DFT results

formula, system, method, remark, result
the gas-phase ligand exchange NbCl5 + Si2H6 → NbHCl4 + SiH3SiH2Cl, -, ωB97X-D3(BJ), -, entropy of reaction at 298 K and 1 bar 29.7 J/(mol K); ΔZPE of reaction 2.4 kJ/mol
clean (110) surface of tungsten, "S atom (bonded to H and C, and to 2 W of the surface) of intact adsorbed EtSH, coverage 0.88 per nm²", r2SCAN ΔSCF on r2SCAN+rVV10 geometries, "its lab check passed, but had no case like this; at best metastable, as a reacted form is lower", "S 2p3/2 binding energy (referenced to the Fermi level, calibrated to one measured line) 164.11 eV"
"tricarbonyl(1,3-cyclohexadiene)ruthenium adsorbed on bare Ru(0001)", "coverage 0.99 per nm², reacted: split into RuC8H8O2 (on Ru) and CO (on Ru), 1 Ru-C bond opened", vdW-DF2, the same calculation in r2SCAN+rVV10 missed its lab check; other products may be lower, "ΔE_ads, reactive, from the gas phase (exothermic < 0) -2.14 eV"
clean (110) surface of molybdenum, "Cl atom (bonded to Hf, and to 2 Mo of the surface) of intact adsorbed HfCl4, coverage 0.89 per nm²", RPBE ΔSCF on r2SCAN+rVV10 geometries, "its lab check passed, but had no case like this", "Cl 2p3/2 binding energy (referenced to the Fermi level, calibrated to one measured line) 199.54 eV"
R3m InGaZnO₄ with 25% of the Zn atoms replaced by Be (3.1×10²¹ cm⁻³), "crystal with Ga and Zn in separate layers, periodic array of neutral dopants, at the undoped r2SCAN lattice, no spin-orbit coupling", HSE06 on r2SCAN geometries, not checked against measurements, "dopant scattering strength for electrons 2.69 eV from the band edge at scattering vector 1.12 Å⁻¹, as rms matrix element times cell volume 18 eV Å³"
gaseous Ru(CO)4(PH3), name: tetracarbonyl(phosphine)ruthenium, ωB97M-V without VV10//ωB97X-D3(BJ), -, molecular dipole moment 3.23 D
amorphous HfO₂ with 6.7×10¹⁴ OH/cm², "reaction O-H* + Hf(MeCp)2Me2 → O-Hf(MeCp)2Me* + CH4 (Hf(MeCp)2Me2 = dimethylbis(methylcyclopentadienyl)hafnium) at a full inhibitor layer of butanethiol (bound by BuSH + OH* → C4H9S* + H2O; 3.3 per nm²), 1.19 nm² cell", HSE06-D3(BJ)//r2SCAN+rVV10, "not checked against measurements; a surface atom is drawn up, over an unknown barrier; an unconfirmed saddle; one patch of a glass that a learned potential made", "ΔE‡ relative to the separated reactants 1.37 eV; activation energy Ea referenced to the adsorbed state 2.21 eV; ΔE‡ shift of the TS level by the inhibitor (inhibited − uninhibited, best site on each) 1.99 eV"
conversion of adsorbed WCl₆ and adsorbed SiI₃ into adsorbed WCl₅ and adsorbed SiClI₃ on Si-terminated tetragonal WSi₂(112), -, rev-vdW-DF2, "this method missed its lab check; only an estimate, as no saddle converged; further bonds break past the saddle", Ea relative to separately adsorbed reactants 1.17 eV
"post-reactive complex for MoCl₄ + AlI₃ → MoCl₃I + AlClI₂ (ligand exchange, gas phase)", triplet, ωB97X-D3(BJ), -, separation of the aluminum and chlorine atoms between which the reaction forms a bond 2.19 Å; aluminum-chlorine bond order from Mayer analysis for the bond that the reaction forms 0.80
gas-phase ion-pair formation e⁻ + Si(NMe2)2(OH) → Si(NMe2)2⁺ + OH⁻ + e⁻, -, ωB97M-V//ωB97X-D3(BJ), not checked against measurements, thermochemical threshold Eth(0 K) 9.17 eV
a-InGaZnO (In:Ga:Zn = 1:3:2), "Ga atom (bonded to 5 O; 3.94 Å from the defect) at an O vacancy holding one H (charge -1; as H on metal; the missing O was bonded to 2 In, 1 Ga and 1 Zn; nearest metals Ga at 1.8 Å, In at 1.9 Å, Zn at 2.6 Å, In at 3.0 Å and Ga at 3.6 Å)", HSE06 on r2SCAN geometries, "such values missed their lab check; a learned potential made the glass; it may ionize in a larger cell; metals trap two of the electrons, and in HSE06 such forms are almost never as stable as charge +1", C_Q(⁷¹Ga) 10.5 MHz
amorphous Al₂O₃ with 7.2×10¹⁴ OH/cm², "reaction GaMe3 → GaMe2* + Me* (GaMe3 = trimethylgallium), 1.11 nm² cell", rev-vdW-DF2//r2SCAN+rVV10, r2SCAN+rVV10 missed its lab check on barriers; one patch of a glass that a learned potential made; other bonds change too; the slab has a lower form, ΔE‡ relative to the separated reactants 0.50 eV
gas-phase metathesis [CoCl₂(tmeda)] + BH₃ → [CoHCl(tmeda)] + BH₂Cl, tmeda: tetramethylethylenediamine, ωB97X-D3(BJ), -, "length of the reacting Co–Cl bond in the first reactant 2.21 Å; Mayer's bond order for the reacting cobalt-chlorine bond in the first-listed reactant 0.85; Hirshfeld charge q_Co in reactant 1 0.26 e; B–H bond length (reacting bond, second reactant) 1.20 Å; Mayer bond order of the reacting B-H bond in the second reactant 0.98; boron partial charge in reactant 2 (Hirshfeld scheme) 0.18 e"
gas-phase dissociation TiCp(NH2)2⁺ → TiCp(NH2)⁺ + NH2, -, ωB97M-V//ωB97X-D3(BJ), not checked against measurements, energy change on dissociation at 0 K 3.50 eV
N_O in amorphous In-Zn oxide (In:Zn = 1:2), "at an O site originally bonded to Zn at 1.88 Å, Zn at 1.92 Å, Zn at 1.94 Å, Zn at 2.12 Å", r2SCAN meta-GGA, "a learned potential made the glass; not checked against measurements, and a related check on crystals missed; a single hole may be bound too weakly; one site in one model; in a larger cell the conduction band may take its electrons", effective correlation energy U 0.58 eV
a-InGaZnO (In:Ga:Zn = 1:2:1), "Ga atom (bonded to 4 O; 2.96 Å from the defect) at interstitial H (charge +1; as a hydroxyl; nearest metals Ga at 2.5 Å, In at 2.7 Å, Zn at 2.7 Å, In at 2.9 Å and Ga at 2.9 Å)", LAK on r2SCAN geometries, "such values missed their lab check; a learned potential made the glass; the sign means little, as η is near 1", C_Q(⁷¹Ga) 17.0 MHz
Ce-substituted HfO₂ with the tetragonal P42/nmc structure and an Ce cation fraction of 12.5%, "clamped to the polar phase's (111) plane at +2% biaxial strain, in its own lowest orientation, one quasi-random Hf28Ce4O64 cell", DFT-LDA, "the same calculation in r2SCAN+rVV10 missed its lab check; the tetragonal cell is distorted, and is tetragonal only on average", "mean strain-clamped static permittivity, electronic plus ionic 32.3; static κ normal to the film at fixed strain, fourfold axis about 55° off the film normal 27.0; lowest principal static dielectric constant at constant strain 24.1; second-largest principal static permittivity at constant strain 31.8; largest principal static relative permittivity ε^S 41.1"
adsorbed AlCl₃ on the Al-terminated γ-TiAl(110) surface, -, r2SCAN+rVV10//rev-vdW-DF2, the same calculation in rev-vdW-DF2 missed its lab check on binding energies; the slab's lower magnetic state isn't used, free energy of adsorption with harmonic vibrational contributions at 200 °C and 10 Pa -0.87 eV; free energy of adsorption with harmonic vibrational contributions at 300 °C and 10 Pa -0.62 eV; free energy of adsorption with harmonic vibrational contributions at 400 °C and 10 Pa -0.37 eV
free pair of neutral nitrogen and iridium atoms, "lowest electronic state found, classical scattering by the repulsive part of the potential, by centre-of-mass energy", scalar-relativistic ωB97M-V, not checked against measurements, momentum transfer cross-section σmt at a collision energy of 100 eV 2.61 Å²; momentum transfer cross-section σmt at a collision energy of 300 eV 1.67 Å²; momentum transfer cross-section σmt at a collision energy of 1000 eV 0.883 Å²; momentum transfer cross-section σmt at a collision energy of 3000 eV 0.422 Å²
amorphous Si3N4 with 4.3 NH2 and 4.3 NH per nm², "etch step (*N)3SiF + H2O(g) → (*N)2SiF(OH) + *NH (H2O breaking the Si-N back bond), at the Si that starts bonded to F at 1.61, N at 1.74, N at 1.74 and N at 1.75 Å, whose 1.74 Å bond breaks, 1.16 nm² cell", r2SCAN+rVV10, "not checked against measurements; one patch of a glass that a learned potential made; one site of one small amorphous model; the surface is metastable, as it has a lower form", initial-state adsorption energy Ead (negative for binding) -0.62 eV
clean Ge(001)-2×1, "reaction Ga (second layer) + Ge (top layer) → Ga (top layer) + Ge (second layer) (direct exchange between the top two layers; the two bonded atoms swap places directly, with no adatom or vacancy to help), 2.56 nm² cell", HSE06-D3(BJ)//r2SCAN+rVV10, not checked against measurements; its electronic state is in doubt, E_act 1.21 eV; reverse activation barrier Ea(rev) 1.45 eV; overall energy barrier (largest rise from any state to a later one) 1.26 eV
α-AlF3(01-12) with one added AlF3 unit, "ligand transfer F* + SiHCl(CH3)2 → H* + SiFCl(CH3)2, which hands H to the added Al atom (originally bonded to 5 F), 1.92 nm² cell", r2SCAN+rVV10, -, Bader charge of the reacting Al atom at the transition state 2.61 e; Bader charge of the reacting F atom at the transition state -0.91 e; Bader charge of the reacting Si atom at the transition state 2.99 e; Bader charge of the reacting H atom at the transition state -0.74 e
"dried a-SiO₂ with strained, exposed Si atoms and 1.4 free OH groups per nm²", "surface O atom (bonded to Si, and to Si of the adsorbate; 0.3 Å below the adsorbate-free surface's top heavy atom) beside reacted Si(OEt)4 (split into C6H15O3Si (on O) and C2H5O (on Si)), coverage 0.69 per nm²", r2SCAN on r2SCAN+rVV10 geometries, "one small patch, and a learned potential made the glass; the surface is metastable, as it has a lower form; other products may be lower", "Bader charge on O in the ground state -1.62 e; net Bader charge of the core-ionized oxygen atom, core-hole charge included -0.91 e"
a-InGaZnO (In:Ga:Zn = 1:1:4), "Zn atom (bonded to 4 O; 3.90 Å from the defect) at an O vacancy (charge 0; the missing O was bonded to 4 Zn; nearest metals Zn at 1.7 Å, Zn at 1.8 Å, Zn at 2.0 Å, Zn at 2.1 Å and Zn at 2.8 Å)", r2SCAN meta-GGA, not checked against measurements; a learned potential made the glass; with the core hole its sign may differ, "Zn 1s XPS binding energy shift (initial-state approximation) referenced to the mean of all Zn sites in the defect-free film -0.34 eV; ΔEB(Zn 1s, initial state) with respect to the same site in the defect-free cell 0.01 eV"